Ga2Al2NP3 (P1, No. 1), neutral gallium vacancy defect (Vac_Ga) (next to 1 N), 32-atom cell, from the pure elements; WC (remark: doubtful: it includes the strain energy of another functional's geometry); formation energy: 3.08 eV
Cs4ZnAs2 (R-3m, No. 166), neutral zinc vacancy defect (Vac_Zn), 28-atom cell, from the pure elements; PBEsol; formation energy: 1.36 eV
ZrSeTe, neutral Te vacancy in a sheet, 48-atom cell, from the pure elements; HSE06 (remark: doubtful: it includes the strain energy of another functional's geometry); formation energy: 2.47 eV
BaMgAgGa (R3m, No. 160), neutral silver vacancy defect (Vac_Ag), 32-atom cell, from the pure elements; HSE06 (remark: doubtful: it includes the strain energy of another functional's geometry); formation energy: 0.64 eV
lanthanum copper oxytelluride (LaCuOTe) (P4/nmm, No. 129), neutral tellurium vacancy defect (Vac_Te), 32-atom cell, from the pure elements; r2SCAN; formation energy: 2.61 eV
KGdS2 (R-3m), neutral Gd vacancy, 28-atom cell, from the pure elements; r2SCAN (remark: doubtful: the run may have ended in a false, metastable or unconverged electronic or spin state); formation energy: 10.77 eV
Y2PdAu3Ga4 (P-4m2, No. 115), neutral gold vacancy defect (Vac_Au) (5-fold site), 30-atom cell, from the pure elements; r2SCAN; formation energy: 1.40 eV
Ta2Mo2S5Se3 (P3m1, No. 156), neutral sulfur on the selenium site (S_Se) (site 2 of 3), 48-atom cell, from the pure elements; HSE06+D3(BJ) (remark: doubtful: it includes the strain energy of another functional's geometry); formation energy: -0.39 eV
InGa3P2As2 (Pmm2), neutral As vacancy (next to 4 Ga), 32-atom cell, from the pure elements; r2SCAN; formation energy: 3.72 eV
K2FeCuC6N6 (P-1, No. 2), neutral potassium vacancy defect (Vac_K), 32-atom cell, from the pure elements; LDA (remark: doubtful: it includes the strain energy of another functional's geometry); formation energy: 4.54 eV
Hf6TiC7 (R-3m), neutral C interstitial, 42-atom cell, from the pure elements; r²SCAN-L (remark: doubtful: it includes the strain energy of another functional's geometry); formation energy: 2.87 eV
Ru8GeSi7 (P4/mmm, No. 123), neutral silicon vacancy defect (Vac_Si) (site 5 of 5), 32-atom cell, from the pure elements; AM05 (remark: doubtful: it includes the strain energy of another functional's geometry); formation energy: 2.05 eV
Nb4AlGeC2 (P-6m2, No. 187), neutral niobium vacancy defect (Vac_Nb) (site 2 of 2), 32-atom cell, from the pure elements; HSE06 (remark: doubtful: it includes the strain energy of another functional's geometry); formation energy: 4.49 eV
Hf2Ti6C5 (Cm, No. 8), neutral titanium on the hafnium site (Ti_Hf) (4-fold site), 26-atom cell, from the pure elements; r²SCAN+SOC (remark: doubtful: it includes the strain energy of another functional's geometry); formation energy: -0.05 eV
Cd4Zn2Se5Te (P3m1), neutral Cd-on-Zn antisite (next to 4 Se), 36-atom cell, from the pure elements; HSE06; formation energy: -0.01 eV
TiTaAlC (P-6m2, No. 187), neutral interstitial neon (Ne_i), 32-atom cell, from the pure elements; MACE-MPA-0 (machine-learned potential); formation energy: 0.19 eV
MgHf12Al3 (P4/mmm, No. 123), neutral interstitial hydrogen (H_i), 32-atom cell, from the pure elements; r²SCAN+SOC (remark: doubtful: it includes the strain energy of another functional's geometry); formation energy: -0.71 eV
Hf6Zr2N (Fm-3m, No. 225), neutral zirconium vacancy defect (Vac_Zr), 36-atom cell, from the pure elements; MS1 (remark: doubtful); formation energy: 2.67 eV
Ti7Nb3Ga3Sb3 (P-62m, No. 189), neutral titanium vacancy defect (Vac_Ti) (8-fold site), 32-atom cell, from the pure elements; r2SCAN; formation energy: 1.75 eV
Ba3Fe3Si2TaO14 (P321), neutral O vacancy (site 1 of 3), 46-atom cell, from the pure elements; AM05 (remark: not the ground state; doubtful: it includes the strain energy of another functional's geometry); formation energy: 5.21 eV
Ga4AlSb5 (I-4), neutral Sb vacancy (next to 4 Ga), 30-atom cell, from the pure elements; LDA (remark: doubtful); formation energy: 3.11 eV
CaInO2Cl (C2/m), neutral O vacancy (next to 1 Ca and 3 In), 30-atom cell, from the pure elements; r²SCAN+rVV10; formation energy: 4.48 eV
Mo4NiCuAl10 (Pmmm, No. 47), neutral molybdenum vacancy defect (Vac_Mo) (site 1 of 3), 32-atom cell, from the pure elements; r2SCAN; formation energy: 2.00 eV
Sr2AuSb (Fm-3m, No. 225), neutral strontium vacancy defect (Vac_Sr), 32-atom cell, from the pure elements; LDA (remark: doubtful: it includes the strain energy of another functional's geometry); formation energy: 3.68 eV
CrCoAl5 (P4/mmm), neutral Al vacancy (12-fold site), 28-atom cell, from the pure elements; r2SCAN (remark: doubtful: it includes the strain energy of another functional's geometry); formation energy: 1.42 eV
ZrPd5As (P4/mmm, No. 123), neutral zirconium self-interstitial (Zr_i), 28-atom cell, from the pure elements; r²SCAN+rVV10; formation energy: 1.68 eV
indium titanate (In2TiO5) (Cmcm, No. 63), neutral oxygen vacancy defect (Vac_O) (4-fold site), 32-atom cell, from the pure elements; TM (remark: doubtful: it includes the strain energy of another functional's geometry); formation energy: 4.00 eV
CaMg6Cu6 (C2/m), neutral Cu vacancy (site 1 of 2), 26-atom cell, from the pure elements; SG4 (remark: doubtful: it includes the strain energy of another functional's geometry); formation energy: 1.02 eV
Sr2IrGa2 (C2/m, No. 12), neutral gallium vacancy defect (Vac_Ga) (9-fold site), 30-atom cell, from the pure elements; PET-OMat-S (machine-learned potential); formation energy: 1.19 eV
CaCuSn (P31m, No. 157), neutral tin vacancy defect (Vac_Sn), 27-atom cell, from the pure elements; HSE06 (remark: doubtful: it includes the strain energy of another functional's geometry); formation energy: 1.70 eV
inverse Heusler Mn2CoSb, neutral antimony on the cobalt site (Sb_Co), 32-atom cell, from the pure elements; r2SCAN (remark: doubtful: the run may have ended in a false, metastable or unconverged electronic or spin state); formation energy: 2.67 eV
Cu2Ge (P4/nmm, No. 129), neutral copper on the germanium site (Cu_Ge), 24-atom cell, Cu-rich; r2SCAN; formation energy: 0.83 eV